Computed values

Within r²SCAN, a Ga atom (bonded to 4 O; 3.52 Å from the defect) at an O vacancy holding one H (charge +1; as H on metal; the missing O was bonded to 1 In, 1 Ga and 1 Zn; nearest metals Ga at 1.6 Å, Zn at 2.1 Å, In at 2.5 Å, Zn at 3.0 Å and In at 3.6 Å) in low-density a-InGaZnO4 (ρ = 5.24 g/cm³) (remark: such values missed their lab check; a learned potential made the glass) is found to have a ⁷¹Ga QCC (C_Q) of 11.0 MHz and an electric field gradient asymmetry parameter of 0.47.
Within PBEsol, random vacancies on the Al sublattice of scandium trialuminide in Pm-3m, cubic (2.9 defects per 100 lattice sites, i.e. 4% of the Al sublattice) is found to have a root mean square deviation (RMSD) of atomic positions from the lattice sites of 0.03 Å and a largest principal strain against the perfect crystal at equal volume (in any cell, uncertain by up to 2 points) of 0.3 %.
Ir substituting for one Ti atom at a depth of 1.8 Å in Si-terminated C54 TiSi2(111) (cell edges a₀ < b₀ < c₀) was studied in rev-vdW-DF2 (remark: the clean surface is partly reconstructed), where its signed vertical distance of Ir above the clean slab's top atoms equals -2.19 Å, its deviation of the iridium atom from the regular lattice position equals 0.44 Å, its nearest Ir–Si separation equals 2.42 Å, its partial charge on Ir from Bader analysis equals -1.34 e and its largest shift in a host atom's position equals 0.37 Å.
Within transition-state theory on r2SCAN+rVV10, the reaction TiCl4 → TiCl3* + Cl* at a full inhibitor layer of bis(dimethylamino)dimethylsilane (bound by SiMe2(NMe2)2 → SiC6H17N2* + ½ H2; 1.9 per nm²) on clean (0001) surface of ruthenium (cell footprint 1.57 nm², gas pressure set to 10 Pa) (remark: not checked against measurements; from a constrained structure, not a true saddle; the adsorbed precursor is ionized, so this holds only at about one per cell; the inhibitors move aside, over an unknown barrier; the rate leaves out the wait in a deeper state, so may be far too fast; the top may be a constrained point on the way into the layer; with estimated vibrations) is found to have a log10(ν / s⁻¹) of the reaction out of the adsorbed state at 250 °C of 13.0 and a common logarithm of the forward reaction rate coefficient (per second, from the adsorbed state) at 250 °C of 12.4.
the Σ9 (221)[1-10] symmetric tilt grain boundary in bcc Ta was studied in r²SCAN (remark: not checked against measurements), where its bulk W_sep on the GB planes equals 5.74 J/m2.
the gas-phase reaction WBr4 + SiH4 → WHBr3 + SiH3Br was studied in r2SCAN-D4//PBE0-D3(BJ) (remark: not checked against measurements; oxidative addition wasn't searched), where its one-step activation enthalpy at 298 K relative to the separated reactants equals 69.3 kJ mol⁻¹.
a 4-atom Sn cluster on Cu(111) (lowest form found, unreacted with the surface) was studied in r2SCAN+rVV10 (remark: this method missed its lab check; a larger cell may hold a lower, longer shape), where its average adatom–adatom binding energy per atom of the cluster, isolated-adatom reference (positive = attractive) equals 0.36 eV, its energy cost of splitting off one atom as an isolated adatom equals 0.58 eV, its cluster binding energy per atom with respect to atoms in vacuum (> 0 if bound) equals 3.97 eV and its dissociation energy into adsorbed 2-atom and 2-atom clusters equals 0.72 eV.
Within rev-vdW-DF2//r2SCAN+rVV10, acetylacetone (enol) adsorbed on bare monoclinic HfO2(-111) (coverage 0.76 per nm², reacted: split into C5H7O2 (on Hf) and H (on O), 1 O-H bond opened) (remark: other products may be lower) is found to have an energy of reactive adsorption from the gas phase, negative for exothermic adsorption of -2.43 eV.
Within r2SCAN+rVV10, BF3 on Si(111) terminated by one H atom per surface Si atom (coverage 0.87 × 10¹⁴ cm⁻², molecular state) is found to have a closest nonbonded contact between adsorbate B and surface H of 2.36 Å and a maximum change in B–F bond length upon adsorption of 0.003 Å.
Within vdW-DF2, ZrCl4 adsorbate on the clean (110) surface of tungsten (coverage 0.88 × 10¹⁴ cm⁻², molecular state) (remark: partly dissociated, with a bond stretched by over 18%) is found to have a d_min(Zr_ads-W_surf) of 2.92 Å.
Within PBE0-D3(BJ), the gas-phase reaction TaCpCl4 → TaCpCl3 + Cl is found to have a Ta-L bond length in the reactant (L = leaving ligand, bound through Cl) of 2.348 Å, a total Wiberg-Mayer bond index to the leaving ligand of 0.89, a relaxed force constant of the bond that breaks of 176 N/m, a net Bader charge on the leaving group in the reactant of -0.58 e and a D_e (frozen fragment geometries) of 431 kJ mol⁻¹.
Within scalar-relativistic CCSD(T), a pair of neutral Na and Fe atoms in vacuum (lowest state found, head-on (180° c.m. scattering), c.m. energies) (remark: not checked against measurements) is found to have a minimum approach distance at an energy of 1000 eV of 0.4152 Å and a minimum approach distance at an energy of 3000 eV of 0.2696 Å.
Within ωB97X-D3(BJ), gaseous Ge(NHMe)(NEtMe)⁻ (doublet, anion of: (ethylmethylamido)(methylamido)germanium) (remark: the ion is at best metastable) is found to have a Hirshfeld charge on Ge of -0.24 e, a Hirshfeld charge on the methylamido ligand of -0.34 e, a Hirshfeld partial charge on the ethylmethylamino group of -0.42 e, a Hirshfeld atomic spin population of germanium of 0.77, a Hirshfeld spin population on the methylamido ligand of 0.10 and an integrated Hirshfeld spin density on the ethylmethylamido ligand of 0.13.
Within LDA on r2SCAN+rVV10 geometries, tetragonal (P4mm) KNbO3(001) sandwiched between LaO-terminated LaNiO3(001) electrodes under short-circuit conditions (17 cation layers, NbO2-terminated, cubic perovskite LaNiO3 strained to match the film, abrupt interfaces, single domain) (remark: the same calculation in r2SCAN+rVV10 missed its lab check; sensitive to the k-mesh; carriers spilled into the film in r2SCAN+rVV10, so barriers and fields reflect a pinned band edge, not the interface; rough, as the potential in the film isn't linear; includes any change in the interface's bonding) is found to have a change in electron Schottky barrier height on polarization reversal (P away from minus toward the electrode) of 0.05 eV.
Within LAK on r2SCAN geometries, an O atom (bonded to 3 In and 1 Ga at 2.14 to 2.25 Å) in amorphous InGaO_x (In/Ga = 1/1) (melt-quench model no. 3, without defects) (remark: such values missed their lab check; a learned potential made the glass) is found to have a ¹⁷O NMR quadrupolar coupling parameter C_Q of 1.67 MHz.
Within ωB97M-V//ωB97X-D3(BJ), the gas-phase dissociation Ge(dmamp)2⁺ → Ge(dmamp)⁺ + dmamp (dmamp: 1-dimethylamino-2-methyl-2-propoxo) (remark: not checked against measurements) is found to have a dissociation energy D_0 of 2.92 eV.